clean GaN(10-10) surface, ordered monolayer of the carboxylic acid C13H23F3O2 (R-COOH → RCOO* + H*, R = 12,12,12-trifluorododecyl, H* on a surface anion), coverage 2.43 molecules nm⁻², 2 per surface cell
functional: rev-vdW-DF2
remark: this kind of calculation missed its lab check; such changes were mostly too negative
coating-induced work function change Δφ from the vacuum level shift under flat-band conditions: -0.55 eV